Computed values

## SrLaIr (P2$_{1}$/m)
r²SCAN results
stiffness coefficient c$_{46}$: 5.5 GPa

## Nb3VMn8 (P1)
r²SCAN results
stiffness coefficient c$_{11}$: 232 GPa
stiffness coefficient c$_{12}$: 42.3 GPa
stiffness coefficient c$_{13}$: 38.2 GPa
stiffness coefficient c$_{22}$: 212 GPa
stiffness coefficient c$_{23}$: 42.9 GPa
stiffness coefficient c$_{33}$: 227 GPa